Simulation summary

Q: What does ωB97M-V/SMD//B3LYP-D4 give for the second activated complex formed as H3PO4 breaks the Si–N bond of Si(NH2)2F–NH2 (a cluster mimicking silicon nitride) in aqueous medium (3 further explicit waters, etchant at 1 mol/L, associative path; at this point: H transfer)?
A: The Si-N Wiberg bond order (bond to the leaving group) is 0.44, the central Si atomic charge (IAO) is 1.82 e and the partial charge on the leaving nitrogen from intrinsic atomic orbital analysis is -0.78 e.

Task: estimate the r2SCAN on r2SCAN+rVV10 geometries result for a C atom (bonded to 3 H and C) of intact adsorbed acetic acid on bare NiAl(110) (coverage 1.08 per nm²) (remark: at best metastable, as a reacted form is lower).
Answer: ground-state partial charge on C from Bader analysis 0.04 e

Task: estimate the HSE06 hybrid DFT result for Na on Si's site in 4H-SiC [P63mc] (on the 2a site with 4 C neighbours at a mean 1.88 Å).
Answer: 300 K emission peak width (FWHM) for capture of a CBM electron by the 0 charge state 0.40 eV

Task: estimate the r2SCAN+rVV10 result for Pca2₁ Hf0.5Zr0.5O2 with 18.8% Fe on cation sites, compensated by vacancies on 4.69% of O sites (stress-free, one quasi-random Hf13Zr13Fe6O61 cell, single domain, axis 1 the long one and 3 along the polarization as counted from fluorite) (remark: not checked against measurements; an electronic state is unsure).
Answer: piezo coefficient d33 -3.2 pm/V, piezo coefficient d31 -1.9 pm/V, piezo coefficient d32 -1.8 pm/V, piezo coefficient d15 -2.5 pm/V, piezo coefficient d24 9.1 pm/V and piezoelectric strain coefficient d33,f of a laterally clamped film, along c -4.37 pm/V

Q: What does ωB97M(2)//PBE0-D3(BJ) give for the gas-phase reaction SiMe3(iPr) → SiHMe3 + propene (remark: not checked against measurements)?
A: The ΔH_rxn at 298 K is 114.7 kJ/mol.

Task: estimate the HSE06 ΔSCF on r2SCAN+rVV10 geometries result for a surface Al atom (bonded to 3 O and F, and to F of the adsorbate; 3.0 Å below the adsorbate-free surface's top heavy atom) beside reacted HF (split into F (on Al) and H (on O)) on amorphous Al2O3 with 7.2 F atoms/nm² (coverage 0.90 per nm²) (remark: its lab check passed, but had no case like this; one small patch, and a learned potential made the glass; the surface is metastable, as it has a lower form; other products may be lower).
Answer: Al 2p3/2 chemical shift referenced to the substrate's own Al 2p3/2 line 0.36 eV

Q: What does transition-state theory on r2SCAN-D4//PBE0-D3(BJ) give for the gas-phase reaction Zr(NEtMe)4 + H2S → Zr(NEtMe)3(SH) + HNEtMe (remark: not checked against measurements; the barrier from the reactants' complex may be much higher)?
A: The lg(k′/s⁻¹) at 200 °C and 100 Pa coreactant partial pressure, pseudo-first-order is 2.4, the lg(k′/s⁻¹) at 300 °C and 100 Pa coreactant partial pressure, pseudo-first-order is 2.3 and the lg(k′/s⁻¹) at 400 °C and 100 Pa coreactant partial pressure, pseudo-first-order is 2.2.

Q: What does optB88-vdW//r2SCAN+rVV10 give for the reaction MoF6 → MoF4* + F* + F* on clean Mo(110) surface (1.12 nm² cell) (remark: not checked against measurements)?
A: The E(adsorbed products) − E(separated reactants), with the surface annealed is -5.40 eV.

Task: estimate the ωB97M-V//ωB97X-D3(BJ) result for gaseous PtO3 (name: platinum trioxide) (remark: not checked against measurements).
Answer: vertical first electron affinity 3.10 eV, adiabatic electron affinity (AEA) 3.26 eV and anion vertical detachment energy 3.46 eV

Task: estimate the HISS result for V_O + 2H near the interface of a-Al2O3 on bixbyite In2O3(001) (2.4 Å into the bixbyite In2O3 from interface 1) (remark: one site in one model; one charge is only metastable; the same calculation in HSE06 missed its lab check).
Answer: E_V-referenced ε(+2/0) of bixbyite In2O3 4.01 eV

Task: estimate the B2GP-PLYP-D3(BJ)//ωB97X-D3(BJ) result for the gas-phase ion-pair formation e⁻ + GeFBr2 → GeBr2⁺ + F⁻ + e⁻ (remark: not checked against measurements).
Answer: minimum energy thermochemically required for the reaction at 0 K 9.48 eV

Q: What does r2SCAN+rVV10 give for polar orthorhombic (Pca21) Hf0.5Zr0.5O2 with Y on 6.25% of the cation sites and compensating vacancies on 1.56% of the O sites ((001) film at +2% biaxial strain, one quasi-random Hf15Zr15Y2O63 cell)?
A: The mass per unit volume is 7.798 g cm⁻³ and the effective polar phonon frequency is 282 cm-1.

Task: estimate the HSE06 hybrid DFT result for the point defect S_O in bixbyite In2O3 (charge +1, spin 1/2, about C1 symmetry, nucleus: S with 4 In at 2.36 to 2.81 Å and 1 O at 2.38 Å, part of the defect and with the most spin) (remark: this charge is never the stable one; the isotropic part lacks core polarization).
Answer: ³³S HFC tensor principal component (smallest in magnitude) 24.5 MHz, sulfur-33 hyperfine interaction principal value of second-largest magnitude 24.9 MHz and largest-magnitude principal value of the ³³S hyperfine tensor 157 MHz

Task: estimate the r2SCAN + Boltzmann transport with a constant relaxation time result for intermetallic YPdTl [No. 189] (r2SCAN structure) (remark: this method missed its lab check on Hall coefficients for a constant mean free path; a component's sign depends on the scattering that is assumed; so anisotropic that a polycrystal's value can lie far from the mean).
Answer: ordinary low-field Hall coefficient R_H for B ∥ a at 295 K (negative for electrons) 1.85 ×10⁻¹⁰ m³/C, ordinary part of the weak-field Hall coefficient at 295 K for H//c (R_H < 0 if electron-like) 15.7 ×10⁻¹⁰ m³/C and direction-averaged ordinary low-field Hall coefficient R_H at 295 K (negative for electrons) 6.47 ×10⁻¹⁰ m³/C

Q: What does LAK + Boltzmann transport with a constant mean free path give for La3Ni2B2N3 [I4/mmm] (r2SCAN structure) (remark: the same calculation in r2SCAN missed its lab check; so anisotropic that a polycrystal's value can lie far from the mean)?
A: The apparent carrier concentration from the magnitude of the mean Hall coefficient at 295 K is 1.88 ×10²² cm⁻³ and the Hall mobility per nm of mean free path at 295 K is 2.21 cm2/V·s.

Q: What does r2SCAN + T-matrix and Boltzmann transport give for the point defect N_O in zinc indium gallium oxide ZnInGaO4 [No. 160] (ordered model, (3 Ga + 1 Zn)-coordinated O site, neutral, 1 unpaired electron, 1e20 defects/cm³, averaged over directions) (remark: this method missed its lab check; leaves out scattering by the defect's spin or reorientation; the real, disordered material conducts heat much less well; probably a little high, from the phonon mesh)?
A: The relative reduction in κ_ph (300 K) is 1.9 % and the increase in thermal resistivity at 300 K is 0.79 m K/kW.